DFT results

## monoclinic Ba2BiTaO6, -3% biaxial strain in the (010) plane
DFT-r2SCAN results
harmonic mean of the directional hole effective masses: 0.392 mₑ
average in-plane stress (tensile positive): -8.522 GPa

## CrGa3 (I4/mmm)
DFT-HSE06 results
remark: not the ground state
electronic DOS in a window of about ±0.2 eV centered on the Fermi energy: 0.376 states/eV per atom
spin polarization near E_F: 7.49 %
maximum local spin moment: 3.789 Bohr magnetons

## CdCoC4N4Se4 (I-4, no. 82)
MACE-MPA-0 (machine-learned potential) results
remark: doubtful: it relaxed to a cell whose proportions differ from the given one's by over 8%
minimum optical phonon frequency ω_min at the Γ point (imaginary modes negative): 25.06 cm^-1

## Mg2Pt2Ga3 (C2/m, no. 12)
PET-OMat-S (machine-learned potential) results
cell volume per atom: 17.6 A^3/atom

## CdGeI4 (C2/m, no. 12)
rev-vdW-DF2 results
cell volume per atom: 35.9 A^3/atom

## SrV2O6 (P-31m)
MACE-MPA-0 (machine-learned potential) results
remark: without LO-TO splitting
top zone-centre optical mode: 712 cm^-1

## C14H4S12 (P-1, no. 2), +3% uniaxial strain along [010]
rVV10 results
computed band gap: 0.96 eV

## A15 V3Au, +0.75% biaxial strain in the (111) plane
DFT-r2SCAN results
electronic DOS in a window of about ±0.2 eV centered on the Fermi energy: 1.596 states/eV per atom
strain energy: 1.158 meV/atom
average in-plane stress (tensile positive): 1.883 GPa

## WTi2IrO8 (Cmm2, no. 35), at 10 GPa
DFT-PBEsol results
computed band gap: 0.00 eV

## In2Al3PAs4 (Imm2)
HSE03 results
computed band gap: 1.69 eV

## Cs2LiSbCl6 (Fm-3m, no. 225)
DFT-r2SCAN results
cell volume per atom: 29.0 A^3/atom

## monoclinic aluminum niobate, +1.5% uniaxial strain along [010]
WC results
electron effective mass: 1.24 mₑ